DFT results

## tetragonal Cs2RbTaO8 in I-42m, No. 121, arsenic substituting for oxygen (7-fold site), on 1 of 16 sublattice sites
PBEsol results
total spin moment m_s of the cell: 1 μB
maximum spin magnetic moment on a single atom: 0.130 μB

## monoclinic ordered Al0.875In0.125P0.75As0.25 in C2, No. 5, ruthenium substituting for aluminum (site 4 of 4), on 1 of 14 sublattice sites
LDA results
remark: doubtful: the moment doesn't fit the electron count, so bands are partly filled on this k-mesh
total spin moment m_s of the cell: 0.555 μB
maximum spin magnetic moment on a single atom: 0.266 μB

## orthorhombic ordered Mg0.5Zn0.5Sn2O5 in Amm2, No. 38, nitrogen substituting for oxygen (next to 3 Sn and 1 Zn), doped with 10% nitrogen
revTPSS results
total spin moment m_s of the cell: 1 μB
maximum spin magnetic moment on a single atom: 0.522 μB

## AuI in P42/ncm, Te substituting for I, under +3% of biaxial strain in the (001) plane, 6.25% Te
PBE+D3(BJ) results
remark: doubtful: the moment doesn't fit the electron count, so bands are partly filled on this k-mesh
total spin moment m_s of the cell: 0.768 μB
maximum spin magnetic moment on a single atom: 0.209 μB

## monoclinic ordered YTa0.5Nb0.5O4 in C2, No. 5, phosphorus substituting for oxygen (site 2 of 4), doped with 6.25% phosphorus
LAK results
total spin moment m_s of the cell: 1 μB
maximum spin magnetic moment on a single atom: 0.345 μB

## orthorhombic Ru2Rh3CoAl6 in Pmmm, No. 47, iron substituting for rhodium (8-fold site), doped with 8.33% iron
PBE results
remark: doubtful
total spin moment m_s of the cell: 1.991 μB

## trigonal ordered InTe0.25Se0.25S0.5 in P3m1, No. 156, phosphorus substituting for selenium, 1 in every 4, with -1.5% equibiaxial strain parallel to (0001) in the ordered crystal's frame
r²SCAN0 results
remark: doubtful
total spin moment m_s of the cell: 0.500 μB
maximum spin magnetic moment on a single atom: 0.088 μB

## zincblende SiC, phosphorus substituting for carbon, on 1 of 16 sublattice sites
TASK results
remark: doubtful
total spin moment m_s of the cell: 0.104 μB
maximum spin magnetic moment on a single atom: 0.003 μB

## monoclinic La2O3 in C2/m, No. 12, neutral vacancy on the lanthanum sublattice, -2.4% biaxial strain in the (10-10) plane, 30-atom supercell
PBEsol results
total spin moment m_s of the cell: 3 μB
maximum spin magnetic moment on a single atom: 0.301 μB

## rhombohedral GaAl2B2N5 in R3m, No. 160, carbon substituting for nitrogen (site 3 of 5), doped with 20% carbon
PBEsol results
remark: doubtful
total spin moment m_s of the cell: 0.209 μB
maximum spin magnetic moment on a single atom: 0.099 μB

## monoclinic Rb3InS3 in C2/m, No. 12, neutral vacancy on the indium sublattice, cell size N_atoms = 28
rSCAN results
total spin moment m_s of the cell: 1 μB
maximum spin magnetic moment on a single atom: 0.240 μB

## monoclinic TiSiC2 in Cm, No. 8, antimony substituting for silicon (site 4 of 5), doped with 20% antimony
r2SCAN results
remark: doubtful: the moment doesn't fit the electron count, so bands are partly filled on this k-mesh
total spin moment m_s of the cell: 0.833 μB
maximum spin magnetic moment on a single atom: 0.189 μB

## rhombohedral FeNiHf2O6 in R3, No. 146, gallium substituting for hafnium (site 1 of 2), doped with 25% gallium
LDA+U results
remark: doubtful: the moment doesn't fit the electron count, so bands are partly filled on this k-mesh
total spin moment m_s of the cell: 11.17 μB
maximum spin magnetic moment on a single atom: 3.661 μB

## brookite TiO2, antimony substituting for titanium, on 1 of 16 sublattice sites
r2SCAN results
remark: doubtful: the moment doesn't fit the electron count, so bands are partly filled on this k-mesh
total spin moment m_s of the cell: 0.598 μB
maximum spin magnetic moment on a single atom: 0.056 μB

## elpasolite Na2LiAlH6, lead substituting for lithium, on 1 of 4 sublattice sites
PBEsol results
remark: doubtful
total spin moment m_s of the cell: 0.405 μB
maximum spin magnetic moment on a single atom: 0.037 μB

## orthorhombic ordered Zr0.25Ti0.75O2 in C222, No. 21, nitrogen substituting for oxygen (site 2 of 3), on 1 of 24 sublattice sites
PBE results
remark: doubtful
total spin moment m_s of the cell: 0.999 μB
maximum spin magnetic moment on a single atom: 0.488 μB

## tetragonal Ge2SiN4 in I-42d, No. 122, neutral vacancy on the nitrogen sublattice, cell size N_atoms = 28
r²SCAN0 results
remark: doubtful
total spin moment m_s of the cell: 0.250 μB
maximum spin magnetic moment on a single atom: 0.062 μB

## corundum-type In2O3, nitrogen substituting for oxygen, doped with 8.33% nitrogen
LDA results
total spin moment m_s of the cell: 1 μB
maximum spin magnetic moment on a single atom: 0.821 μB

## cubic Si5C3 in P-43m, No. 215, manganese substituting for silicon (next to 4 Si), on 1 of 20 sublattice sites
LDA results
remark: doubtful: the moment doesn't fit the electron count, so bands are partly filled on this k-mesh
total spin moment m_s of the cell: 1.963 μB
maximum spin magnetic moment on a single atom: 1.925 μB

## fluorite CaF2, sulfur substituting for fluorine, on 1 of 16 sublattice sites
PBEsol results
total spin moment m_s of the cell: 1 μB
maximum spin magnetic moment on a single atom: 0.406 μB

## YSc4N5 in R-3m, C substituting for N (site 1 of 3), 1 in 15
PBEsol results
remark: doubtful
total spin moment m_s of the cell: 0.318 μB
maximum spin magnetic moment on a single atom: 0.086 μB

## MgCr2O4 in Fd-3m, neutral Cr-on-Mg antisite, 28-atom cell
PBE results
remark: not the ground state
total spin moment m_s of the cell: 28 μB
maximum spin magnetic moment on a single atom: 2.907 μB

## orthorhombic MnTe in Cmcm, No. 63, sulfur substituting for tellurium, on 1 of 16 sublattice sites
HSE06 results
total spin moment m_s of the cell: 0.000 μB
maximum spin magnetic moment on a single atom: 4.331 μB

## monoclinic ordered Hf0.25Zr0.25Ti0.5O2 in Pm, No. 6, neutral vacancy on the titanium sublattice (site 1 of 2), cell size N_atoms = 24
PBE+U results
total spin moment m_s of the cell: 4 μB
maximum spin magnetic moment on a single atom: 0.974 μB